trigonal Sn<sub>4</sub>Pb<sub>2</sub>Se<sub>5</sub>Te in P3m1 was studied in rev-vdW-DF2 (remark: doubtful: the gap is so narrow that the bands may be inverted), where its effective mass of electrons equals 0.16 mₑ.
tetragonal In<sub>2</sub>S<sub>2</sub>Se in I4<sub>1</sub>md was studied in DFT (LDA), where its effective mass of electrons equals 0.22 mₑ.